Computed values

Crystal & Space group & Functional & Plasma frequency [eV] & Rms Fermi velocity [×10⁵ m/s] & Resistivity times mean free path [×10⁻¹⁶ Ω m²] & Lowest plasma frequency [eV] & Highest plasma frequency [eV] & Resistivity times mean free path along best axis [×10⁻¹⁶ Ω m²] \\
\hline
RbH$_2$TeCl$_8$ & No. 2 & r²SCAN+rVV10 & 1.15 & 2.18 & 81.9 & 0.08 & 1.98 & 27.5 \\